Simulation summary

formula & symmetry & system & method & result \\
\hline
monoclinic Hf1 Si4 Ti3 & P2$_1$/m, monoclinic & -2.25% uniaxial deformation along [100], cell otherwise fixed & r2SCAN & mean distance to the closest neighbouring atom 2.478 angstrom; shortest Ti–neighbor distance in the first coordination shell 2.540 angstrom; longest center-to-vertex distance in the Ti coordination polyhedron 2.801 angstrom \\
tetragonal I2 Lu1 O2 Sc1 & P4mm, tetragonal & lattice fixed to that of LuScO$_2$Br$_2$ & PBE+D3(BJ) & mean distance to the closest neighbouring atom 2.446 angstrom; average first-shell bond length around the I site 3.417 angstrom \\
trigonal Se1 Te1 Zn2 & P3m1, trigonal & under +3% shear between [1-100] and [0001] & PBEsol & mean distance to the closest neighbouring atom 2.490 angstrom; shortest Zn–neighbor distance in the first coordination shell 2.443 angstrom; longest center-to-vertex distance in the Zn coordination polyhedron 2.631 angstrom \\
trigonal Hf1 Re1 S2 Te2 & P3m1, trigonal & lattice fixed to that of MoReS$_2$Te$_2$ & PBE+D3(BJ) & mean distance to the closest neighbouring atom 2.560 angstrom; average distance from the Hf site to its 6 nearest neighbors 2.702 angstrom \\
GeSnS2Se2 & - & sheet, on the lattice of ZrSnS2Se2 & PBEsol & mean distance to the closest neighbouring atom 2.531 angstrom; thickness d from the bottommost to the topmost atom 3.055 angstrom; average distance from the Ge site to its 6 nearest neighbors 2.545 angstrom \\
monoclinic Fe2 Ni8 Pd1 Pt1 & Pm, monoclinic & -4.5% uniaxial deformation along [001], cell otherwise fixed & PBE & mean distance to the closest neighbouring atom 2.395 angstrom; shortest Pt–neighbor distance in the first coordination shell 2.486 angstrom; longest center-to-vertex distance in the Pt coordination polyhedron 2.657 angstrom \\
NbMo3S8 & Imm2 & +1% biaxial strain in the (001) plane, other dimensions held & PBE+D3(BJ) & mean distance to the closest neighbouring atom 2.410 angstrom; shortest Nb–neighbor distance in the first coordination shell 2.439 angstrom; longest center-to-vertex distance in the Nb coordination polyhedron 2.445 angstrom \\
Na2O & Fm-3m & +1.5% shear strain between [001] and [110] & PBEsol & mean distance to the closest neighbouring atom 2.380 angstrom; shortest O–neighbor distance in the first coordination shell 2.380 angstrom; longest center-to-vertex distance in the O coordination polyhedron 2.409 angstrom \\
rhombohedral C5 Nb1 Ta2 Ti2 & R3m, rhombohedral & (0001) biaxial strain, ε$_∥$ = -1.5%, ε$_⊥$ = 0 & PBE & mean distance to the closest neighbouring atom 2.185 angstrom; shortest C–neighbor distance in the first coordination shell 2.159 angstrom; longest center-to-vertex distance in the C coordination polyhedron 2.216 angstrom \\
orthorhombic B2 In1 N3 & Fmm2, orthorhombic & lattice fixed to that of GaB$_2$N$_3$ & r2SCAN+rVV10 & mean distance to the closest neighbouring atom 1.502 angstrom; average distance from the In site to its 3 nearest neighbors 1.963 angstrom \\
tetragonal Al1 Ru1 Ta1 Ti1 & P4mm, tetragonal & lattice fixed to that of TiTaRuCo & PBE & mean distance to the closest neighbouring atom 2.619 angstrom; average distance from the Al site to its 14 nearest neighbors 2.863 angstrom \\
monoclinic Co4 Hf1 Si4 Zr1 & C2/m, monoclinic & (100) biaxial strain, ε$_∥$ = +2%, ε$_⊥$ = 0 & PBE & mean distance to the closest neighbouring atom 2.396 angstrom; shortest Si–neighbor distance in the first coordination shell 2.259 angstrom; longest center-to-vertex distance in the Si coordination polyhedron 2.366 angstrom \\
trigonal Ga3 P2 Sb1 & P3m1, trigonal & lattice fixed to that of In$_3$P$_2$Sb & PBEsol & mean distance to the closest neighbouring atom 2.555 angstrom; average distance from the Ga site to its 4 nearest neighbors 2.641 angstrom \\
Nb2 S1 Se3 & - & 2D sheet & PBEsol & mean distance to the closest neighbouring atom 2.514 angstrom; thickness d from the bottommost to the topmost atom 3.400 angstrom; unit-cell parameter a 3.391 angstrom; b-axis lattice constant 5.881 angstrom; average distance from the Nb site to its 6 nearest neighbors 2.556 angstrom \\
WMoTe4 & C2/m & +1.5% uniaxial strain along [010], other dimensions held & rev-vdW-DF2 & mean distance to the closest neighbouring atom 2.733 angstrom; shortest W–neighbor distance in the first coordination shell 2.732 angstrom; longest center-to-vertex distance in the W coordination polyhedron 2.745 angstrom \\
Ga4AlAs5 & Imm2 & +2.25% uniaxial strain along [010], other dimensions held & r2SCAN & mean distance to the closest neighbouring atom 2.464 angstrom; shortest Al–neighbor distance in the first coordination shell 2.461 angstrom; longest center-to-vertex distance in the Al coordination polyhedron 2.483 angstrom \\
trigonal Hf3 Se10 Zr2 & P-3m1, trigonal & (0001) biaxial strain, ε$_∥$ = +1%, ε$_⊥$ = 0 & PBE+D3(BJ) & mean distance to the closest neighbouring atom 2.684 angstrom; shortest Se–neighbor distance in the first coordination shell 2.680 angstrom; longest center-to-vertex distance in the Se coordination polyhedron 2.690 angstrom \\
orthorhombic Ge2 Hf1 Mo1 & Pmmn, orthorhombic & lattice fixed to that of HfTiGe$_2$ & PBE & mean distance to the closest neighbouring atom 2.671 angstrom; average distance from the Mo site to its 12 nearest neighbors 2.958 angstrom \\
cubic Nb3 Sb1 & Pm-3n, cubic & +1.6% uniaxial deformation along [001], cell otherwise fixed & PBE & mean distance to the closest neighbouring atom 2.727 angstrom; shortest Nb–neighbor distance in the first coordination shell 2.634 angstrom; longest center-to-vertex distance in the Nb coordination polyhedron 3.274 angstrom \\
ScTeCl & - & sheet & PBE & mean distance to the closest neighbouring atom 2.459 angstrom; thickness d from the bottommost to the topmost atom 5.975 angstrom; unit-cell parameter a 4.498 angstrom; b-axis lattice constant 6.344 angstrom; average first-shell bond length around the Sc site 2.266 angstrom \\
tetragonal C14 Ge1 Sn1 & P-4m2, tetragonal & (001) biaxial strain, ε$_∥$ = +1%, ε$_⊥$ = 0 & PBE & mean distance to the closest neighbouring atom 1.682 angstrom; shortest Sn–neighbor distance in the first coordination shell 1.957 angstrom; longest center-to-vertex distance in the Sn coordination polyhedron 1.957 angstrom \\
tetragonal Al1 Ga1 P2 & P-4m2, tetragonal & lattice fixed to that of AlGaAs$_2$ & LDA & mean distance to the closest neighbouring atom 2.432 angstrom; average distance from the P site to its 4 nearest neighbors 2.432 angstrom \\
RuAl3 & Cmmm & on the lattice of AgAl3 & PBEsol & mean distance to the closest neighbouring atom 2.842 angstrom; average distance from the Ru site to its 12 nearest neighbors 2.847 angstrom \\
triclinic Hf2 O8 Sn1 Zr1 & P1, triclinic & +2.4% uniaxial deformation along [001], cell otherwise fixed & PBEsol & mean distance to the closest neighbouring atom 2.048 angstrom; shortest Zr–neighbor distance in the first coordination shell 2.051 angstrom; longest center-to-vertex distance in the Zr coordination polyhedron 2.359 angstrom \\
orthorhombic Cu1 Ni2 Ru1 & Cmmm, orthorhombic & lattice fixed to that of CoNi$_2$Cu & LDA & mean distance to the closest neighbouring atom 2.430 angstrom; average distance from the Ru site to its 12 nearest neighbors 2.438 angstrom \\
GeSb2Te4 & - & sheet & rev-vdW-DF2 & mean distance to the closest neighbouring atom 2.981 angstrom; thickness d from the bottommost to the topmost atom 11.15 angstrom; unit-cell parameter a 4.238 angstrom; average first-shell bond length around the Te site 3.040 angstrom \\
SnSiGe2 & P-4m2 & +2% biaxial strain in the (001) plane, other dimensions held & PBE & mean distance to the closest neighbouring atom 2.553 angstrom; shortest Ge–neighbor distance in the first coordination shell 2.513 angstrom; longest center-to-vertex distance in the Ge coordination polyhedron 2.671 angstrom \\
MoSeTe & P63mc & +1.6% biaxial strain in the (0001) plane, other dimensions held & PBE+D3(BJ) & mean distance to the closest neighbouring atom 2.605 angstrom; shortest Mo–neighbor distance in the first coordination shell 2.550 angstrom; longest center-to-vertex distance in the Mo coordination polyhedron 2.715 angstrom \\
monoclinic Cd4 S6 Si1 & Cc, monoclinic & under +1.5% shear between [010] and [001] & PBEsol & mean distance to the closest neighbouring atom 2.339 angstrom; shortest Si–neighbor distance in the first coordination shell 2.113 angstrom; longest center-to-vertex distance in the Si coordination polyhedron 2.142 angstrom \\
orthorhombic Ni1 Ru2 Si6 & Immm, orthorhombic & lattice fixed to that of Co$_2$NiSi$_6$ & PBEsol & mean distance to the closest neighbouring atom 2.255 angstrom; average distance from the Ru site to its 8 nearest neighbors 2.346 angstrom \\
orthorhombic Al1 As2 Ga2 Sb1 & Imm2, orthorhombic & +2.25% uniaxial deformation along [100], cell otherwise fixed & r2SCAN & mean distance to the closest neighbouring atom 2.522 angstrom; shortest Sb–neighbor distance in the first coordination shell 2.632 angstrom; longest center-to-vertex distance in the Sb coordination polyhedron 2.634 angstrom \\
rhombohedral Hf3 N4 Zr1 & R-3m, rhombohedral & (10-10) biaxial strain, ε$_∥$ = +3%, ε$_⊥$ = 0 & PBE & mean distance to the closest neighbouring atom 2.281 angstrom; shortest Hf–neighbor distance in the first coordination shell 2.255 angstrom; longest center-to-vertex distance in the Hf coordination polyhedron 2.333 angstrom \\